First-principles data

When a S_Pd^{0} center in SnPdS (Pca21) (24-atom cell, from the pure elements) is calculated with r2SCAN+rVV10+SOC, the defect formation enthalpy ΔH_f is 1.13 eV.